Calculated properties

| Formula | Symmetry | Theory | Result |
|---|---|---|---|
| SrSc4Pt5 | P4/mmm | r2SCAN | electron occupation of the 3d subshell per scandium atom 1.8; EF-referenced center of mass of the occupied Sc 3d partial DOS -3.05 eV; electron occupation of the 5d subshell per platinum atom 9.1; EF-referenced center of mass of the occupied Pt 5d partial DOS -3.58 eV |
| La₂RhAl | Amm2 | r2SCAN | electron occupation of the 5d subshell per lanthanum atom 2.2; EF-referenced center of mass of the occupied La 5d partial DOS -1.69 eV; electron occupation of the 4f subshell per lanthanum atom 0.2; EF-referenced center of mass of the occupied La 4f partial DOS -1.54 eV; electron occupation of the 4d subshell per rhodium atom 8.4; EF-referenced center of mass of the occupied Rh 4d partial DOS -2.53 eV |
| Pd7Au3In | P1 | r2SCAN | electron occupation of the 5p subshell per indium atom 2.0; EF-referenced center of mass of the occupied In 5p partial DOS -3.74 eV |
| Sr₂Ca₂Mn₃FeO₁₂ | Pm | r2SCAN+U | electron occupation of the 3d subshell per manganese atom 4.8; EF-referenced center of mass of the occupied Mn 3d partial DOS -4.16 eV; electron occupation of the 3d subshell per iron atom 5.6; EF-referenced center of mass of the occupied Fe 3d partial DOS -5.87 eV; electron occupation of the 2p subshell per oxygen atom 5.1; EF-referenced center of mass of the occupied O 2p partial DOS -2.52 eV |
| CsZn4(BO3)3 | P2/c | r2SCAN | electron occupation of the 2p subshell per oxygen atom 5.2; occupied O 2p band centre relative to the VBM -3.32 eV |
| BaB4Se7 | Pmn21 | r2SCAN | electron occupation of the 5p subshell per barium atom 6.0; occupied Ba 5p band centre relative to the VBM -12.64 eV; electron occupation of the 2p subshell per boron atom 2.4; electron occupation of the 4p subshell per selenium atom 4.3; occupied Se 4p band centre relative to the VBM -2.99 eV |
| Ti₃NiIr₂ZnAl₂ | Amm2 | r2SCAN | electron occupation of the 3d subshell per zinc atom 9.9; EF-referenced center of mass of the occupied Zn 3d partial DOS -7.25 eV; electron occupation of the 3p subshell per aluminum atom 2.5; EF-referenced center of mass of the occupied Al 3p partial DOS -3.37 eV |
| C₁₄H₁₆N₂O₆S₂ | P2₁/c | r2SCAN+rVV10 | electron occupation of the 2p subshell per carbon atom 2.6; occupied C 2p band centre relative to the VBM -5.12 eV; electron occupation of the 1s subshell per hydrogen atom 0.6; occupied H 1s band centre relative to the VBM -5.43 eV; electron occupation of the 2p subshell per oxygen atom 4.7; occupied O 2p band centre relative to the VBM -3.19 eV |